| formula | space group | system | functional | ¹⁴N HFC principal value A_ii (lowest in magnitude) [MHz] | intermediate-magnitude principal value of the ¹⁴N hyperfine tensor [MHz] | principal ¹⁴N hyperfine coupling constant of largest magnitude [MHz] | core contribution to A_iso(¹⁴N) [MHz] |
|---|---|---|---|---|---|---|---|
| cubic boron nitride | - | point defect Fe_{B}, charge 0, spin 5/2, about Td symmetry, nucleus: N with 3 B at 1.53 Å and 1 Fe at 1.81 Å, 1.81 Å from the atom with the most spin, mean of 4 alike | HSE | 0.37 | 0.37 | 5.62 | -1.92 |
| gallium nitride (GaN) | - | V_{Ga}-Zn_{Ga}, charge -1, spin 3/2, about C1 symmetry, nucleus: N with 2 Ga at 1.90 Å and 1 Zn at 1.97 Å, with the most spin | HSE | -0.70 | -0.80 | 37.0 | -13.0 |
| wurtzite AlN | P63mc | Zr on Al's site next to interstitial H, charge -1, spin 1/2, about Cs symmetry, nucleus: N with 3 Al at 1.84 to 1.85 Å and 1 Zr at 2.20 Å, 2.2 Å from the atom with the most spin | HSE | 1.62 | -2.70 | -2.86 | -0.82 |